* Ni$_3$C (01$\bar{1}$2) [R$\bar{3}$c]/Ag$_2$BaS$_2$ (0001) [P$\bar{3}$m1] interface: r2SCAN+rVV10 with HSE06 band edges (remark: this method failed a lab check: a barrier's change between two metals on one substrate) φ$_{Bn}$ 0.0789 eV, φ$_{Bp}$ 1.91 eV
* Mg (0001)/BeO (10$\bar{1}$0): r2SCAN+rVV10 with HSE06 band edges φ$_{Bn}$ 4.38 eV
* Pnma HfSi(210) on Pca21 ZrO2(100): r2SCAN+rVV10 with HSE06 band edges (remark: this method failed a lab check: a barrier's change between two metals on one substrate) φ$_{Bn}$ 1.47 eV, φ$_{Bp}$ 4.03 eV
* BAs (001)/Cd interface: r2SCAN with HSE06 band edges (remark: this method failed a lab check: a barrier's change between two contacts on one III–V crystal; this method failed a lab check: a barrier's change between two nitrides or other such compounds on Si or Ge) φ$_{Bn}$ 1.62 eV, φ$_{Bp}$ 0.145 eV
* TiSi$_2$ (021) [Cmcm]/YAlO$_3$ (001) [Pnma] interface: r2SCAN+rVV10 with HSE06 band edges (remark: this method failed a lab check: a barrier's change between two metals on one substrate) φ$_{Bn}$ 3.27 eV, φ$_{Bp}$ 4.09 eV
* Pd (111)/polar orthorhombic hafnia-structured ZrO$_2$ (210): r2SCAN+rVV10 with HSE06 band edges φ$_{Bn}$ 2.77 eV
* ZrN (100) [Fm$\bar{3}$m]/AlO$_2$H (100) [Pnma] interface: r2SCAN+rVV10 with HSE06 band edges (remark: this method failed a lab check: a barrier's change between two metals on one substrate) φ$_{Bn}$ 1.98 eV, φ$_{Bp}$ 5.87 eV
* TiN (100) [Fm$\bar{3}$m]/TlSe (211) [I4/mcm] interface: r2SCAN+rVV10 with HSE06 band edges (remark: this method failed a lab check: a barrier's change between two metals on one substrate) φ$_{Bn}$ 0.0522 eV, φ$_{Bp}$ 0.470 eV